Sr2HfPbO6 (P4/mmm) / LDA (remark: doubtful: it includes the strain energy of another functional's geometry) / energy of formation -2.9 eV per atom
MoZrTe8 (P422) / SevenNet-l3i5 (machine-learned potential) / energy of formation -0.3 eV per atom
HfSnSe4, sheet / PET-OMAD-S (machine-learned potential) / energy of formation -0.8 eV per atom
Hf4CP4 (I4/mmm) / PBEsol / energy of formation -0.5 eV per atom